DFT results

Task: estimate the LAK on r2SCAN geometries result for a Ga atom (bonded to 4 O; 3.59 Å from the defect) at an O vacancy (charge 0; the missing O was bonded to 3 In; nearest metals In at 1.8 Å, In at 2.3 Å, In at 2.3 Å, Ga at 3.6 Å and Zn at 3.6 Å) in a-InGaZnO₄ (low density, 5.53 g/cc) (remark: such values missed their lab check; a learned potential made the glass).
Answer: NQCC C_Q for Ga-71 -11.9 MHz